First-principles data

AgCd2GaTe4 (space group #121)
functional: r2SCAN meta-GGA
lattice constant a: 6.464 Å
lattice constant c: 12.62 Å
density: 5.751 g/cm³
mean distance to the nearest neighbour: 2.711 Å

V5Mo (space group #164), (0001) biaxial strain, ε = -1.2%
functional: r2SCAN meta-GGA
lattice constant a: 4.201 Å
lattice constant c: 5.315 Å
density: 7.167 g/cm³
mean distance to the nearest neighbour: 2.568 Å
shortest distance from V to its first shell of neighbours: 2.558 Å
longest distance from V to its first shell of neighbours: 3.047 Å

GaAlN2 (space group R3m), +2.4% biaxial strain in the (0001) plane
functional: DFT (PBEsol)
lattice constant a: 3.215 Å
lattice constant c: 30.47 Å
density: 4.556 g/cm³
mean distance to the nearest neighbour: 1.925 Å
shortest distance from Ga to its first shell of neighbours: 1.952 Å
longest distance from Ga to its first shell of neighbours: 1.965 Å

Cu2InGaTe4 (space group #82), under an applied pressure of 8 GPa
functional: r2SCAN meta-GGA
lattice constant a: 5.898 Å
lattice constant c: 11.79 Å
density: 6.654 g/cm³
mean distance to the nearest neighbour: 2.513 Å
mean distance from the Cu site to its 4 nearest neighbours: 2.475 Å

Mg2SnSiN4 (space group #121), under an applied pressure of 2 GPa
functional: r2SCAN meta-GGA
lattice constant a: 4.494 Å
lattice constant c: 9.441 Å
density: 4.379 g/cm³
mean distance to the nearest neighbour: 1.874 Å
shortest distance from N to its first shell of neighbours: 1.761 Å
longest distance from N to its first shell of neighbours: 1.761 Å

SnSiO4 (space group #65), under an applied pressure of 5 GPa
functional: r2SCAN meta-GGA
lattice constant a: 6.217 Å
lattice constant b: 6.378 Å
lattice constant c: 2.936 Å
density: 6.014 g/cm³
mean distance to the nearest neighbour: 1.823 Å
shortest distance from O to its first shell of neighbours: 1.740 Å

A15 V3Si (space group Pm-3n), -0.8% uniaxial strain along [111]
functional: r2SCAN meta-GGA
lattice constant a: 4.675 Å
density: 5.880 g/cm³
mean distance to the nearest neighbour: 2.406 Å
shortest distance from Si to its first shell of neighbours: 2.612 Å
longest distance from Si to its first shell of neighbours: 2.615 Å
mean transverse strain: 0.303 %
measured: unstrained V3Si (A15, Pm-3n): a = 4.72 Å; unstrained V3Si (Pm-3n): density = 5.67 g/cm³ (X-ray)

SrCaO2 (space group #123)
functional: r2SCAN meta-GGA
lattice constant a: 3.542 Å
lattice constant c: 5.004 Å
density: 4.224 g/cm³
mean distance to the nearest neighbour: 2.502 Å
shortest distance from O to its first shell of neighbours: 2.502 Å
longest distance from O to its first shell of neighbours: 2.504 Å

LaScO4 (space group #8)
functional: HSE06 hybrid DFT
lattice constant a: 6.637 Å
lattice constant b: 3.810 Å
lattice constant c: 6.190 Å
density: 5.307 g/cm³
mean distance to the nearest neighbour: 1.918 Å
mean distance from Sc to its 8 nearest neighbours: 2.317 Å

HfRuRhGa (space group #216)
functional: r2SCAN meta-GGA
lattice constant a: 6.233 Å
density: 12.40 g/cm³
mean distance to the nearest neighbour: 2.699 Å
shortest distance from Rh to its first shell of neighbours: 2.699 Å
longest distance from Rh to its first shell of neighbours: 2.699 Å

Ag2HgGeTe4 (space group #82)
functional: r2SCAN meta-GGA
lattice constant a: 6.422 Å
lattice constant c: 12.54 Å
density: 6.416 g/cm³
mean distance to the nearest neighbour: 2.694 Å
shortest distance from Ge to its first shell of neighbours: 2.626 Å
longest distance from Ge to its first shell of neighbours: 2.626 Å

Cu2CdGeTe4 (space group #121), uniaxial [001] strain of +0.8%
functional: r2SCAN meta-GGA
lattice constant a: 6.164 Å
lattice constant c: 12.09 Å
density: 5.945 g/cm³
mean distance to the nearest neighbour: 2.615 Å
shortest distance from Cu to its first shell of neighbours: 2.573 Å
longest distance from Cu to its first shell of neighbours: 2.573 Å
measured: unstrained Cu2CdGeTe4 (stannite, I-42m): density = 6.12 g/cm³ (300 K, X-ray); unstrained Cu2CdGeTe4 (tetragonal, I-42m): a = 6.14 Å (XRD)